Computed values

Ba2NbO6Tb (#87) by hybrid DFT (HSE06) -> electronic part of the relative permittivity (ε_el) 4.23, refractive index (RI) 2.06, birefringence 0.013, normal-incidence reflectivity from ε_∞ 0.119, electronic polarizability 18.8 Å³ per formula unit
O4SiTi (#216) by DFT (r2SCAN) (remark: has imaginary modes) -> electronic part of the relative permittivity (ε_el) 2.46, lattice contribution to the permittivity ε_latt 2.24, refractive index (RI) 1.57, birefringence 0.000, normal-incidence reflectivity from ε_∞ 0.049, electronic polarizability 9.60 Å³ per formula unit